gas-phase dissociative ionization e⁻ + GaEtCl2 → GaEtCl⁺ + Cl + 2 e⁻; PBE0-D3(BJ)//ωB97X-D3(BJ) (remark: not checked against measurements); thermochemical threshold energy at 0 K 11.17 eV
elementary step SiCl3F* + * → SiCl2F* + Cl* on tetragonal MoSi2(112) with Si termination; harmonic transition-state theory on r2SCAN+rVV10//rev-vdW-DF2 (remark: the same calculation in rev-vdW-DF2 missed its lab check on barriers); log10 of the forward rate constant in s⁻¹ (200 °C) 4.7; log10 of the forward rate constant in s⁻¹ (300 °C) 6.0; log10 of the forward rate constant in s⁻¹ (400 °C) 6.9; log10 of the backward rate constant in s⁻¹ (300 °C, per site at unit coverages) -6.4; log10 of the reaction probability per collision from the gas (300 °C) -6.9
amorphous form of InGaZnO4, Ga atom (bonded to 6 O; 3.46 Å from the defect) at interstitial H (charge -1; as H on metal; nearest metals Zn at 1.6 Å, Zn at 1.7 Å, In at 3.2 Å, In at 3.2 Å and Ga at 3.3 Å); r2SCAN meta-GGA (remark: such values missed their lab check; a learned potential made the glass; usually not the lowest form at this charge); quadrupole coupling C_Q of ⁷¹Ga 8.8 MHz; field-gradient asymmetry η 0.61
LaNi2Si in R-3m; RPBE + Boltzmann transport (remark: the same calculation in r2SCAN missed its lab check); phonon-limited resistivity at 373 K (along a) 18.1 μΩ cm; phonon-limited resistivity at 373 K (along c) 66.4 μΩ cm; phonon-limited resistivity at 373 K (averaged over directions) 23.9 μΩ cm
the reaction CCC* → C2* + C* on Si-terminated CoSi2(111); RPBE//rev-vdW-DF2 (remark: not checked against measurements; the surface itself rearranges); reaction energy (each species adsorbed separately) 0.58 eV
bixbyite In2O3, point defect Br_O, μ_i = μ_i(pure element) for every species; rev-vdW-DF2 with HSE06 band edges (remark: not converged with the cell's size; not checked against measurements); formation energy with Fermi level in mid gap 3.00 eV; most stable charge with Fermi level in mid gap 1 e
W_Hf in free-standing monolayer 1T-HfSe2; HSE06 hybrid DFT (remark: such sites, shapes and spins missed their lab check); Bader charge of the W atom (charge 0) 1.45 e; net spin moment (charge -1) 3 μB; distance from the W atom to its nearest neighbour, Se (charge -1) 2.64 Å; Bader charge of the W atom (charge -1) 1.27 e
N(CH3)2 adsorbed on N/Ti-terminated TiN(100), surface cell area 1.07 nm²; RPBE//rev-vdW-DF2 (remark: not checked against measurements; a forced packing, past saturation); mean formation energy per adsorbate (6.5 per nm², against CH4(g), NH3(g) and H2(g)) 3.53 eV